DFT results

DFT-r2SCAN predicts that a 2D sheet of NiO has a density of states within about 0.4 eV of the Fermi energy of 0.580 states/eV per atom, a spin polarization near the Fermi level of -54.95 % and a maximum local spin moment of 1.187 μ_B.
DFT-PBE predicts that Ge5C7 in P3m1 has a density of states within about 0.4 eV of the Fermi energy of 0.142 states/eV per atom.
DFT-r2SCAN predicts that ZrNb2Mo3Co7 in R3m has a density of states within about 0.4 eV of the Fermi energy of 0.965 states/eV per atom, a spin polarization near the Fermi level of -16.13 % and a maximum local spin moment of 1.901 μ_B.
DFT-PBEsol predicts that ordered Si0.25Sn0.75Se2 in Cmmm (under 1 GPa) (remark: doubtful) has a density of states within about 0.4 eV of the Fermi energy of 0.445 states/eV per atom.
DFT-PBE predicts that Ta3V7C6 in P-62m has a density of states within about 0.4 eV of the Fermi energy of 0.565 states/eV per atom.
DFT-PBE predicts that Mn3PtNi8 in P4/mmm (+3.6% (001) biaxial strain, out-of-plane dimension fixed) has a density of states within about 0.4 eV of the Fermi energy of 1.042 states/eV per atom, a spin polarization near the Fermi level of -15.66 %, a maximum local spin moment of 3.540 μ_B, an E_strained − E_unstrained of 33.26 meV atom⁻¹ and a mean in-plane stress σ∥ (positive = tensile) of 11.53 GPa.
rVV10 gives VAsCl in Amm2 ((100) in-plane biaxial strain of -3%) a density of states within about 0.4 eV of the Fermi energy of 0.605 states/eV per atom and a spin polarization near the Fermi level of 4.19 %.
DFT-PBEsol gives Ta2V3Si in P63/mmc a density of states within about 0.4 eV of the Fermi energy of 0.986 states/eV per atom.